## amorphous Hf-Si-O-N (cation ratio Hf:Si = 74:26, N/(N+O) = 0.43)
r²SCAN+rVV10 results
remark: a learned potential made the glass
phonon heat capacity Cv(500 K) in the harmonic approximation: 0.346 J g⁻¹ K⁻¹
phonon heat capacity Cv(600 K) in the harmonic approximation: 0.361 J g⁻¹ K⁻¹

## amorphous Ge–Se–S (20 at.% Ge, 71 at.% Se and 9 at.% S)
r²SCAN+rVV10 results
remark: a learned potential made the glass
phonon heat capacity Cv(100 K) in the harmonic approximation: 0.225 J g⁻¹ K⁻¹
phonon heat capacity Cv(150 K) in the harmonic approximation: 0.271 J g⁻¹ K⁻¹
phonon heat capacity Cv(200 K) in the harmonic approximation: 0.296 J g⁻¹ K⁻¹
phonon heat capacity Cv(250 K) in the harmonic approximation: 0.310 J g⁻¹ K⁻¹
phonon heat capacity Cv(300 K) in the harmonic approximation: 0.318 J g⁻¹ K⁻¹
phonon heat capacity Cv(400 K) in the harmonic approximation: 0.327 J g⁻¹ K⁻¹

## amorphous Fe63Co19B18
DFT (r2SCAN) results
remark: a learned potential made the glass
phonon heat capacity Cv(500 K) in the harmonic approximation: 0.490 J g⁻¹ K⁻¹
phonon heat capacity Cv(600 K) in the harmonic approximation: 0.498 J g⁻¹ K⁻¹

## amorphous Sn56Hf23Al21 oxide
r²SCAN+rVV10 results
remark: a learned potential made the glass
phonon heat capacity Cv(500 K) in the harmonic approximation: 0.443 J g⁻¹ K⁻¹
phonon heat capacity Cv(600 K) in the harmonic approximation: 0.459 J g⁻¹ K⁻¹

## amorphous Zr–Mo (51 at.% Zr and 49 at.% Mo)
DFT (r2SCAN) results
remark: a learned potential made the glass
phonon heat capacity Cv(500 K) in the harmonic approximation: 0.262 J g⁻¹ K⁻¹
phonon heat capacity Cv(600 K) in the harmonic approximation: 0.264 J g⁻¹ K⁻¹

## amorphous Ge–Sb–Te–Se (10 at.% Ge, 21 at.% Sb, 59 at.% Te and 10 at.% Se)
r²SCAN+rVV10 results
remark: a learned potential made the glass
phonon heat capacity Cv(100 K) in the harmonic approximation: 0.176 J g⁻¹ K⁻¹
phonon heat capacity Cv(150 K) in the harmonic approximation: 0.195 J g⁻¹ K⁻¹
phonon heat capacity Cv(200 K) in the harmonic approximation: 0.203 J g⁻¹ K⁻¹
phonon heat capacity Cv(250 K) in the harmonic approximation: 0.207 J g⁻¹ K⁻¹
phonon heat capacity Cv(300 K) in the harmonic approximation: 0.210 J g⁻¹ K⁻¹
phonon heat capacity Cv(400 K) in the harmonic approximation: 0.212 J g⁻¹ K⁻¹

## amorphous Si78H12O10 at 2.380 g/cm³
r²SCAN+rVV10 results
remark: a learned potential made the glass
phonon heat capacity Cv(100 K) in the harmonic approximation: 0.300 J g⁻¹ K⁻¹
phonon heat capacity Cv(150 K) in the harmonic approximation: 0.465 J g⁻¹ K⁻¹
phonon heat capacity Cv(200 K) in the harmonic approximation: 0.596 J g⁻¹ K⁻¹
phonon heat capacity Cv(250 K) in the harmonic approximation: 0.692 J g⁻¹ K⁻¹
phonon heat capacity Cv(300 K) in the harmonic approximation: 0.762 J g⁻¹ K⁻¹
phonon heat capacity Cv(400 K) in the harmonic approximation: 0.851 J g⁻¹ K⁻¹

## amorphous silicon hafnium germanium oxide (Hf/(Si+Hf+Ge) = 0.32, Ge/(Si+Hf+Ge) = 0.26)
r²SCAN+rVV10 results
remark: a learned potential made the glass; the cells have voids
phonon heat capacity Cv(500 K) in the harmonic approximation: 0.522 J g⁻¹ K⁻¹
phonon heat capacity Cv(600 K) in the harmonic approximation: 0.548 J g⁻¹ K⁻¹

## amorphous NiZr (atomic ratio Ni:Zr = 50:50)
DFT (r2SCAN) results
remark: a learned potential made the glass
phonon heat capacity Cv(500 K) in the harmonic approximation: 0.327 J g⁻¹ K⁻¹
phonon heat capacity Cv(600 K) in the harmonic approximation: 0.329 J g⁻¹ K⁻¹

## amorphous Ni–Co–Si (50 at.% Ni, 18 at.% Co and 32 at.% Si)
DFT (r2SCAN) results
remark: a learned potential made the glass; some cells are partly ordered
phonon heat capacity Cv(500 K) in the harmonic approximation: 0.488 J g⁻¹ K⁻¹
phonon heat capacity Cv(600 K) in the harmonic approximation: 0.494 J g⁻¹ K⁻¹

## amorphous Co65Nb20Fe15
DFT (r2SCAN) results
remark: a learned potential made the glass; some cells are partly ordered
phonon heat capacity Cv(500 K) in the harmonic approximation: 0.372 J g⁻¹ K⁻¹
phonon heat capacity Cv(600 K) in the harmonic approximation: 0.375 J g⁻¹ K⁻¹

## amorphous La-Al-Ba-O-N (cation ratio La:Al:Ba = 61:29:10, N/(N+O) = 0.31)
r²SCAN+rVV10 results
remark: a learned potential made the glass
phonon heat capacity Cv(100 K) in the harmonic approximation: 0.178 J g⁻¹ K⁻¹
phonon heat capacity Cv(150 K) in the harmonic approximation: 0.248 J g⁻¹ K⁻¹
phonon heat capacity Cv(200 K) in the harmonic approximation: 0.298 J g⁻¹ K⁻¹
phonon heat capacity Cv(250 K) in the harmonic approximation: 0.334 J g⁻¹ K⁻¹
phonon heat capacity Cv(300 K) in the harmonic approximation: 0.359 J g⁻¹ K⁻¹
phonon heat capacity Cv(400 K) in the harmonic approximation: 0.391 J g⁻¹ K⁻¹

## amorphous In14Te86
r²SCAN+rVV10 results
remark: a learned potential made the glass
phonon heat capacity Cv(100 K) in the harmonic approximation: 0.169 J g⁻¹ K⁻¹
phonon heat capacity Cv(150 K) in the harmonic approximation: 0.184 J g⁻¹ K⁻¹
phonon heat capacity Cv(200 K) in the harmonic approximation: 0.190 J g⁻¹ K⁻¹
phonon heat capacity Cv(250 K) in the harmonic approximation: 0.193 J g⁻¹ K⁻¹
phonon heat capacity Cv(300 K) in the harmonic approximation: 0.194 J g⁻¹ K⁻¹
phonon heat capacity Cv(400 K) in the harmonic approximation: 0.196 J g⁻¹ K⁻¹

## amorphous Zr–Ti–Si–P (51 at.% Zr, 16 at.% Ti, 28 at.% Si and 5 at.% P)
DFT (r2SCAN) results
remark: a learned potential made the glass
phonon heat capacity Cv(100 K) in the harmonic approximation: 0.212 J g⁻¹ K⁻¹
phonon heat capacity Cv(150 K) in the harmonic approximation: 0.284 J g⁻¹ K⁻¹
phonon heat capacity Cv(200 K) in the harmonic approximation: 0.322 J g⁻¹ K⁻¹
phonon heat capacity Cv(250 K) in the harmonic approximation: 0.344 J g⁻¹ K⁻¹
phonon heat capacity Cv(300 K) in the harmonic approximation: 0.358 J g⁻¹ K⁻¹
phonon heat capacity Cv(400 K) in the harmonic approximation: 0.372 J g⁻¹ K⁻¹

## amorphous Sb–Te–Se (36 at.% Sb, 42 at.% Te and 22 at.% Se)
r²SCAN+rVV10 results
remark: a learned potential made the glass
phonon heat capacity Cv(100 K) in the harmonic approximation: 0.179 J g⁻¹ K⁻¹
phonon heat capacity Cv(150 K) in the harmonic approximation: 0.198 J g⁻¹ K⁻¹
phonon heat capacity Cv(200 K) in the harmonic approximation: 0.206 J g⁻¹ K⁻¹
phonon heat capacity Cv(250 K) in the harmonic approximation: 0.210 J g⁻¹ K⁻¹
phonon heat capacity Cv(300 K) in the harmonic approximation: 0.212 J g⁻¹ K⁻¹
phonon heat capacity Cv(400 K) in the harmonic approximation: 0.214 J g⁻¹ K⁻¹

## amorphous Hf-Al-Si-O-N (cation ratio Hf:Al:Si = 65:20:15, N/(N+O) = 0.5)
r²SCAN+rVV10 results
remark: a learned potential made the glass
phonon heat capacity Cv(500 K) in the harmonic approximation: 0.366 J g⁻¹ K⁻¹
phonon heat capacity Cv(600 K) in the harmonic approximation: 0.382 J g⁻¹ K⁻¹